Calculated properties

Formula  Space group  Case  Theory  Remark  Result
the reaction Ru(CH3C(CH)C(CH2)CH3)(CO)3* → Ru(CO)3* + CH3C(CH)C(CH2)CH3* on Ru(10-15)  -  -  r²SCAN+rVV10//rev-vdW-DF2  this method puts whole depositions too far uphill  ΔE of reaction with adsorbates at infinite separation -0.18 eV
reaction Ti(N(CH3)2)3(Cp)* → Ti(N(CH3)2)2(Cp)* + N(CH3)2* on Si-terminated C54-TiSi2(111)  -  -  harmonic transition-state theory on r²SCAN+rVV10//rev-vdW-DF2  the same calculation in rev-vdW-DF2 missed its lab check on barriers  log10 of the forward rate coefficient in s⁻¹ at 200 °C 4.4; log10 of the forward rate coefficient in s⁻¹ at 300 °C 5.9; log10 of the forward rate coefficient in s⁻¹ at 400 °C 6.9; log10 of the site-normalized backward rate constant in s⁻¹ at unit coverages, 300 °C -0.9; log10 of the reactive sticking probability at 300 °C -3.4
amorphous indium-gallium oxide (1:2 In:Ga)  -  O atom (bonded to 4 Ga; 3.10 Å from the defect) at interstitial H (charge +1; as a hydroxyl; nearest metals Ga at 2.5 Å, Ga at 2.5 Å, Ga at 2.7 Å, Ga at 3.3 Å and Ga at 3.5 Å)  r²SCAN  not checked against measurements; a learned potential made the glass; without the cell's charged background, about 0.2 eV higher per unit of positive charge; with the core hole its sign may differ  O 1s BE shift (initial state only) vs. mean O BE of the defect-free film 0.12 eV; initial-state O 1s core-level binding energy shift relative to the same atom in the defect-free structure 0.17 eV
extra Mo atom in amorphous phosphosilicate with eight Si per P  -  total charge 0, sample mean over the set of cells  r²SCAN+rVV10 on r²SCAN geometries  not checked against measurements; the glass is a bond-switching model; a lower path may be missing; an electronic state is unsure; a saddle is unconfirmed  migration energy barrier to a distance of 10 Å, referenced to the lowest site 3.89 eV
[Ru(NH2OH)(H2O)5]²⁺(aq) + NH2OH(aq) ⇌ [Ru(NH2OH)2(H2O)4]²⁺(aq) + H2O  -  ligand, in any protonation state: hydroxylamine  ωB97M-V/SMD//B3LYP-D4 with no outer waters  this method missed its lab check; the method's mean absolute error on like measurements is 8.1 log units  log10 K_assoc at T = 25 °C 8.1; ΔG°_rxn(25 °C) -46.1 kJ mol⁻¹
ferroelectric orthorhombic (Pca2_1) Hf0.5Zr0.5O2(111) sandwiched between short-circuited Pt(111) electrodes  -  6 cation planes thick, ordered alloy, fcc Pt strained to fit the film, abrupt single-domain model, polarization counted from cubic fluorite, polarized from bottom to top, with one O vacancy just under cation plane 2 from the bottom (by its place in the cubic fluorite), on a site that is threefold in the bulk, one per 45 Å², neutral cell, planes counted from the interface that the polarization points away from  r²SCAN+rVV10  not checked against measurements; an electrode reconstructed; the defect is spread over several sites  change in band position relative to the Fermi level in cation plane 1 on introducing the defect -0.60 eV; change in band position relative to the Fermi level in cation plane 2 on introducing the defect -0.51 eV; change in band position relative to the Fermi level in cation plane 3 on introducing the defect -0.44 eV; change in band position relative to the Fermi level in cation plane 4 on introducing the defect -0.27 eV; change in band position relative to the Fermi level in cation plane 5 on introducing the defect -0.20 eV; change in band position relative to the Fermi level in cation plane 6 on introducing the defect -0.12 eV
clean Si(111)-2×2 with adatoms  -  band of the twist of SiH2 bonded to Cl and Si (one mode per cell) at the reacting site after the step SiH2Cl2(g) → SiH2Cl* + Cl* (at an adatom and the nearest rest atom (bare Si and bare Si)), cell area 1.5 nm²  PBEsol  the product may have lower forms  harmonic vibrational frequency 647 cm-1
surface step H2* + F* → HF* + H* over Al-terminated RuAl(100)  -  -  harmonic transition-state theory on r²SCAN+rVV10//rev-vdW-DF2  the same calculation in rev-vdW-DF2 missed its lab check on barriers  log10 of the site-normalized forward rate constant in s⁻¹ at unit coverages, 200 °C -6.9; log10 of the site-normalized forward rate constant in s⁻¹ at unit coverages, 300 °C -3.8; log10 of the site-normalized forward rate constant in s⁻¹ at unit coverages, 400 °C -1.6
the gas-phase reaction SbH2(NHMe) → SbH3 + HN=CH2  -  -  r²SCAN-D4//PBE0-D3(BJ)  not checked against measurements  single-step enthalpy barrier at 298 K 282.9 kJ mol⁻¹
the first intermediate in the aqueous cleavage of the Si-O bond of Si(OSiH3)2(SiH3)-OSiH3 (a cluster model of silicon's native oxide) by HF with H3O⁺  -  3 further explicit waters, etchant at 1 mol/L, its parts already together, associative path; at this point: adduct  ωB97M-V/SMD//B3LYP-D4  -  bond order (Wiberg) of the Si–O linkage to the departing fragment 0.67; IAO partial charge of the central Si 1.52 e; IAO charge q(O) of the leaving atom -0.98 e; Si-F WBO (newly formed bond) 0.52
zinc blende GaAs  F-43m  Si–vacancy defect pair (SiAs–VAs), charge 0, atom: Si with 4 Ga at 2.34 to 2.41 Å, part of the defect  PBEsol ΔSCF on r²SCAN geometries  such values missed their lab check; one k-point can split like atoms by about 0.3 eV; the frozen core may make Si's shifts 10 to 20% too large; less sure, as charge may have moved towards the hole  Si 2p core-level binding energy shift relative to substitutional Si on the Ga site in charge state +1 -2.30 eV
amorphous form of InGaZnO4  -  In atom (neighbours O at 2.12, 2.19, 2.19, 2.21 and 2.28 Å; H at 1.79 Å; nearest metal Ga at 2.96 Å; 1.79 Å from the defect) at interstitial H (charge -1; as H on metal; nearest metals In at 1.8 Å, In at 1.8 Å, Ga at 2.7 Å, Ga at 3.1 Å and In at 3.2 Å)  HSE06 ΔSCF on r²SCAN geometries  not checked against measurements; a learned potential made the glass; usually not the lowest form at this charge; without the cell's charged background, about 0.2 eV higher per unit of positive charge  In 3d binding energy relative to the average for indium in the defect-free film -0.37 eV